Computed values

Compound	System	Functional	Remark	Lower limit of log10 of the uptake rate on oxidised Mo over that on SiO2 (150 °C)	Lower limit of log10 of the uptake rate on oxidised Mo over that on SiO2 (250 °C)	Lower limit of log10 of the uptake rate on oxidised Mo over that on SiO2 (350 °C)	Upper limit of log10 of the uptake rate on oxidised Mo over that on SiO2 (150 °C)	Upper limit of log10 of the uptake rate on oxidised Mo over that on SiO2 (250 °C)	Upper limit of log10 of the uptake rate on oxidised Mo over that on SiO2 (350 °C)
native molybdenum oxide, modeled as amorphous MoO3 with 4.1 OH groups per nm², compared with amorphous SiO2 with 4.1 OH groups per nm²	initial uptake of (1-ethyl-1,4-cyclohexadiene)(ethylbenzene)ruthenium with no inhibitor, at 10 Pa precursor	transition-state theory on rev-vdW-DF2//r²SCAN+rVV10 (no better than guessing on published processes)	this method missed its lab check on sticking probabilities; first steps on ideal surfaces, not a film's selectivity; one patch of a glass that a learned potential made; the limits are for a further step that takes 1 s or no time; the reference surface relaxed to a lower form; the slab has a lower form; this approach missed its lab check on selectivity; uptake on SiO2 is rough; uptake on oxidised Mo may be too high	0.5	0.9	0.9	6.6	8.7	8.1